Calculated properties

FePTe [P2₁/c] was studied in r2SCAN shifted to the HSE06 gap, where its principal refractive index at 589 nm (axis inclined 13° to c) equals 5.06, its index of refraction at 36° to the a-axis for a wavelength of 589 nm equals 5.11 and its RI at 589 nm (along b) equals 5.58. Within r2SCAN shifted to the HSE06 gap, Sr₂(PO₄)I [P2₁/c] is found to have an index of refraction at 7° to the a-axis for a wavelength of 589 nm of 1.77, a refractive index approximately perpendicular to (001) at a wavelength of 589 nm of 1.77 and a RI at 589 nm (along b) of 1.80. CeYO₂Te [I4mm] was studied in r2SCAN shifted to the HSE06 gap, where its n_o(589 nm) equals 2.49 and its refractive index along the c axis at 589 nm equals 2.34. Within r2SCAN shifted to the HSE06 gap, SmZnAsO [P4/nmm] is found to have a n_o(589 nm) of 3.36 and a refractive index along the c axis at 589 nm of 3.06. RbLaMgS₃ [Cmcm] was studied in r2SCAN+rVV10 shifted to the HSE06 gap, where its refractive index n_a at 589 nm equals 2.19, its RI at 589 nm (along b) equals 2.06 and its refractive index along the c axis at 589 nm equals 2.15. Within r2SCAN shifted to the HSE06 gap, RaYbF₅ [C2/c] is found to have an index of refraction at 29° to the a-axis for a wavelength of 589 nm of 1.49, a principal refractive index at 589 nm (axis inclined 31° to c) of 1.50 and a RI at 589 nm (along b) of 1.50. Within r2SCAN shifted to the HSE06 gap, low-temperature Ru₂Ge₃ is found to have a refractive index n_a at 589 nm of 5.71, a RI at 589 nm (along b) of 6.20 and a refractive index along the c axis at 589 nm of 4.75. VOF₃ [P2₁2₁2₁] was studied in r2SCAN+rVV10 shifted to the HSE06 gap, where its refractive index n_a at 589 nm equals 1.93, its RI at 589 nm (along b) equals 1.96 and its refractive index along the c axis at 589 nm equals 2.01. CsLiSrCl₄ [P2₁/m] was studied in r2SCAN+rVV10 shifted to the HSE06 gap, where its RI at 589 nm (along b) equals 1.66, its refractive index at 589 nm nearly normal to the bc plane equals 1.67 and its principal refractive index at 589 nm (axis inclined 5° to c) equals 1.68. Within r2SCAN+U shifted to the HSE06 gap, Fe₃O₂(PO₄)₂ [P2₁/c] is found to have a principal refractive index at 589 nm (axis inclined 44° to c) of 2.29, a RI at 589 nm (along b) of 2.92 and an index of refraction at 15° to the a-axis for a wavelength of 589 nm of 3.09. CsPmTiSe₄ [P2₁/m] was studied in r2SCAN+rVV10 shifted to the HSE06 gap, where its refractive index at 589 nm normal to the ab plane equals 2.54, its RI at 589 nm (along b) equals 2.70 and its refractive index n_a at 589 nm equals 2.73. AuAsTe [Pca2₁] was studied in r2SCAN+rVV10 shifted to the HSE06 gap, where its refractive index n_a at 589 nm equals 3.67, its RI at 589 nm (along b) equals 5.45 and its refractive index along the c axis at 589 nm equals 5.15. Within r2SCAN shifted to the HSE06 gap, BiPO₄ [I4₁/amd] is found to have a n_o(589 nm) of 1.95 and a refractive index along the c axis at 589 nm of 2.06. Rb₅CuP₂ [P6₃/mmc] was studied in r2SCAN+rVV10 shifted to the HSE06 gap, where its n_o(589 nm) equals 2.84 and its refractive index along the c axis at 589 nm equals 3.98. Within r2SCAN+rVV10 shifted to the HSE06 gap, PuSI [Pmmn] is found to have a refractive index n_a at 589 nm of 2.55, a RI at 589 nm (along b) of 2.78 and a refractive index along the c axis at 589 nm of 2.27. Within r2SCAN+rVV10 shifted to the HSE06 gap, Sn2WO5 [P21/c] is found to have a RI at 589 nm (along b) of 2.34, an index of refraction at 12° to the a-axis for a wavelength of 589 nm of 2.48 and a principal refractive index at 589 nm (axis inclined 37° to c) of 2.63. Cd₅ZnBr₁₂ [C2/m] was studied in r2SCAN+rVV10 shifted to the HSE06 gap, where its refractive index at 589 nm normal to the ab plane equals 2.03, its RI at 589 nm (along b) equals 2.07 and its refractive index n_a at 589 nm equals 2.07. Within r2SCAN+rVV10 shifted to the HSE06 gap, RbCeZnSe₃ [Cmcm] is found to have a refractive index n_a at 589 nm of 2.21, a RI at 589 nm (along b) of 2.09 and a refractive index along the c axis at 589 nm of 2.20. Within r2SCAN shifted to the HSE06 gap, CsPO2Cl2 [Pnma] is found to have a refractive index n_a at 589 nm of 1.68, a RI at 589 nm (along b) of 1.62 and a refractive index along the c axis at 589 nm of 1.66. Within r2SCAN shifted to the HSE06 gap, SrAl₂(SeO₃)₄ [P1̄] is found to have an index of refraction at 589 nm along a principal axis tilted 21° from b of 1.77, a principal refractive index at 589 nm (axis inclined 17° to c) of 1.88 and a refractive index n_a at 589 nm of 1.92. Within r2SCAN+rVV10 shifted to the HSE06 gap, Sr₂MgSe₃ [Pnma] is found to have a refractive index n_a at 589 nm of 2.34, a RI at 589 nm (along b) of 2.32 and a refractive index along the c axis at 589 nm of 2.34. FeTaO4 [Cmmm] was studied in r2SCAN+U shifted to the HSE06 gap, where its refractive index n_a at 589 nm equals 2.44, its RI at 589 nm (along b) equals 2.21 and its refractive index along the c axis at 589 nm equals 2.43. Li₂Fe₂Cl₇ [C2/m] was studied in r2SCAN+U+rVV10 shifted to the HSE06 gap, where its refractive index at 589 nm normal to the ab plane equals 0.53, its refractive index n_a at 589 nm equals 1.71 and its RI at 589 nm (along b) equals 1.77. C₃₂H₃₂ClN₄O₄Ru₂ [I4̄] was studied in r2SCAN+rVV10 shifted to the HSE06 gap, where its n_o(589 nm) equals 1.93 and its refractive index along the c axis at 589 nm equals 2.18. Within r2SCAN shifted to the HSE06 gap, BaMg₂MnH₈ [P4₂/mmc] is found to have a n_o(589 nm) of 2.03 and a refractive index along the c axis at 589 nm of 2.08. Rb₃RhO₃ [Cmcm] was studied in r2SCAN shifted to the HSE06 gap, where its refractive index n_a at 589 nm equals 1.97, its RI at 589 nm (along b) equals 1.92 and its refractive index along the c axis at 589 nm equals 1.78. CdSe₆Br₂ [C2/m] was studied in r2SCAN+rVV10 shifted to the HSE06 gap, where its refractive index along the c axis at 589 nm equals 2.73, its refractive index at 589 nm normal to the bc plane equals 2.81 and its RI at 589 nm (along b) equals 2.99. Na₄U₃RuN₈ [R3̄m] was studied in r2SCAN shifted to the HSE06 gap, where its n_o(589 nm) equals 3.87 and its refractive index along the c axis at 589 nm equals 2.47. Within r2SCAN+rVV10 shifted to the HSE06 gap, C18H28Br2O2 [P-1] is found to have an index of refraction at 589 nm along a principal axis tilted 27° from b of 1.58, an index of refraction at 46° to the a-axis for a wavelength of 589 nm of 1.74 and a principal refractive index at 589 nm (axis inclined 13° to c) of 1.84. K₆CoSe₄ [P6₃mc] was studied in r2SCAN+rVV10 shifted to the HSE06 gap, where its n_o(589 nm) equals 2.05 and its refractive index along the c axis at 589 nm equals 2.03. C₃₂H₂₀N₄ [P1̄] was studied in r2SCAN+rVV10 shifted to the HSE06 gap, where its principal refractive index at 589 nm (axis inclined 49° to c) equals 1.67, its index of refraction at 589 nm along a principal axis tilted 44° from b equals 2.00 and its principal refractive index at 589 nm (axis inclined 41° to c) equals 3.21. NdDy₃S₆ [P2₁/m] was studied in r2SCAN shifted to the HSE06 gap, where its index of refraction at 5° to the a-axis for a wavelength of 589 nm equals 2.65, its RI at 589 nm (along b) equals 2.69 and its refractive index approximately perpendicular to (001) at a wavelength of 589 nm equals 2.69.